DFT results

compound	space group	system	functional	remark	result	measured
α-cristobalite silica	-	-	GGA-PBEsol	-	cell length a 5.023 angstrom; c-axis lattice parameter 7.001 angstrom; ρ 2.259 g cm⁻³; mean nearest-neighbour (NN) spacing 1.616 angstrom; minimum atomic pair distance r_min 1.616 angstrom	a = 4.973, c = 6.926 Å (α-cristobalite), density 2.3 g/cm³ (low cristobalite, 296 K)
zinc-blende ZnS	F-43m	-	GGA-PBE	-	cell length a 5.434 angstrom	a = 5.409 Å (sphalerite, 298 K)
PtInAl	F-43m, #216	-	GGA-PBE	-	cell length a 6.233 angstrom; ρ 9.242 g cm⁻³; mean nearest-neighbour (NN) spacing 2.699 angstrom; minimum atomic pair distance r_min 2.699 angstrom	-
ordered InP0.8As0.2	R3m, #160	Sn on the P site (SnP) (site 4 of 4), dopant: Sn, 8.33%	GGA-PBEsol	-	cell length a 4.217 angstrom; c-axis lattice parameter 51.56 angstrom; mean dopant–neighbour distance over the 4 closest atoms 2.726 angstrom; per-atom volume change ΔV/V0 2.005 %	-
ordered Bi2Se0.5S0.5	P-3m1, #164	Te on the S site (TeS), substitution level 1/6	PBE+D3(BJ)	-	cell length a 4.152 angstrom; c-axis lattice parameter 23.85 angstrom; mean dopant–neighbour distance over the 3 closest atoms 3.112 angstrom; per-atom volume change ΔV/V0 1.624 %	-
MgZnO2	Cm	under -1.5% of biaxial strain in the (10-10) plane ({211} on the underlying cubic axes)	GGA-PBEsol	-	cell length a 5.689 angstrom; b lattice parameter 3.186 angstrom; c-axis lattice parameter 5.530 angstrom	-
GeSi8C3	P3m1, #156	S on the C site (SC) (site 3 of 3), substitution level 1/9	GGA-PBEsol	-	cell length a 3.479 angstrom; c-axis lattice parameter 17.72 angstrom; mean dopant–neighbour distance over the 4 closest atoms 2.462 angstrom; per-atom volume change ΔV/V0 4.230 %	-
In5GaP6	P3m1, #156	-	GGA-PBEsol	-	cell length a 4.106 angstrom; c-axis lattice parameter 20.14 angstrom	-
MoSSe	P-3m1, #164	As on the Se site (AsSe), substitution level 1/8	PBE+D3(BJ)	-	cell length a 3.222 angstrom; c-axis lattice parameter 12.22 angstrom; mean dopant–neighbour distance over the 3 closest atoms 2.553 angstrom; per-atom volume change ΔV/V0 -0.937 %	-
Al2Cu	P-3m1, #164	Zn on the Al site (ZnAl), dopant: Zn, 5.56%	r2SCAN meta-GGA	-	cell length a 2.821 angstrom; c-axis lattice parameter 6.183 angstrom; mean dopant–neighbour distance over the 12 closest atoms 2.739 angstrom; per-atom volume change ΔV/V0 -0.309 %	-
TeSe5	C2, #5	P on the Te site (PTe), ε_biaxial = +1.5%, strain plane (010) in the ordered-cell basis, doping level 1/6	GGA-PBEsol	-	cell length a 12.83 angstrom; b lattice parameter 3.964 angstrom; c-axis lattice parameter 7.218 angstrom; mean dopant–neighbour distance over the 2 closest atoms 2.387 angstrom; per-atom volume change ΔV/V0 -0.778 %	-
Al4TeSeS2	P3m1, #156	-	PBE+D3(BJ)	-	cell length a 3.725 angstrom; c-axis lattice parameter 16.19 angstrom	-
Fe2AsCl	-	sheet	GGA-PBEsol	-	cell length a 3.394 angstrom; vertical distance between the top and bottom atoms 3.416 angstrom	-
Cd2ZnSSe2	I-4m2, #119	-	r2SCAN meta-GGA	-	cell length a 4.149 angstrom; c-axis lattice parameter 17.82 angstrom; ρ 5.200 g cm⁻³; mean nearest-neighbour (NN) spacing 2.510 angstrom; minimum atomic pair distance r_min 2.473 angstrom	-
HgSiN2	R3m	-	GGA-PBEsol	-	cell length a 3.116 angstrom; c-axis lattice parameter 17.61 angstrom	-
Si4CGe3	R3m	In substituting for Si (next to 4 Ge), 6.25% In	r2SCAN meta-GGA	-	cell length a 3.761 angstrom; c-axis lattice parameter 37.36 angstrom; mean dopant–neighbour distance over the 4 closest atoms 2.514 angstrom; per-atom volume change ΔV/V0 1.910 %	-
ScInN2	Pmn21	C substituting for N (next to 1 In and 3 Sc), 1 in 16	r2SCAN meta-GGA	-	cell length a 3.518 angstrom; b lattice parameter 6.964 angstrom; c-axis lattice parameter 4.935 angstrom; mean dopant–neighbour distance over the 4 closest atoms 2.202 angstrom; per-atom volume change ΔV/V0 0.852 %	-
NdB6 (neodymium hexaboride)	Pm-3m, #221	-	GGA-PBEsol	-	cell length a 4.112 angstrom; ρ 4.994 g cm⁻³; mean nearest-neighbour (NN) spacing 1.839 angstrom; minimum atomic pair distance r_min 1.642 angstrom	a = 4.126 Å (CaB6 type, single crystal, X-ray diffraction), density 4.948 g/cm³
PdNi	R-3m, #166	Al on the Ni site (AlNi), dopant: Al, 25%	DFT-LDA	-	cell length a 2.651 angstrom; c-axis lattice parameter 12.44 angstrom; mean dopant–neighbour distance over the 12 closest atoms 2.614 angstrom; per-atom volume change ΔV/V0 2.096 %	-
MgAu2SiS4	Pmn21	-	PBE+D3(BJ)	-	cell length a 7.587 angstrom; b lattice parameter 6.910 angstrom; c-axis lattice parameter 6.352 angstrom; ρ 5.730 g cm⁻³; mean nearest-neighbour (NN) spacing 2.231 angstrom; average spacing between neighboring layers 6.910 angstrom	-
ThSiO4 (thorium silicate)	I4_1/amd, #141	-	r2SCAN meta-GGA	-	cell length a 7.151 angstrom; c-axis lattice parameter 6.328 angstrom; ρ 6.653 g cm⁻³; mean nearest-neighbour (NN) spacing 1.760 angstrom; mean nearest-neighbour (NN) distance of thorium for a coordination number of 8 2.421 angstrom	a = 7.133, c = 6.319 Å (thorite, X-ray diffraction), density 6.696 g/cm³ (thorite, zircon type, from X-ray cell)
MnBi2Se4	P-1, #2	Sn on the Bi site (SnBi) (7-fold site), substitution level 1/8	r2SCAN meta-GGA	not the ground state	cell length a 4.070 angstrom; b lattice parameter 6.920 angstrom; c-axis lattice parameter 14.15 angstrom; mean dopant–neighbour distance over the 7 closest atoms 3.141 angstrom; per-atom volume change ΔV/V0 -1.063 %	-
VNbC2	P-6m2, #187	-	GGA-PBEsol	-	cell length a 2.933 angstrom; c-axis lattice parameter 5.487 angstrom	-
GeSb2Se4	R3m, #160	-	rev-vdW-DF2	-	cell length a 4.022 angstrom; c-axis lattice parameter 38.94 angstrom; ρ 5.773 g cm⁻³; mean nearest-neighbour (NN) spacing 2.793 angstrom; average spacing between neighboring layers 12.98 angstrom	-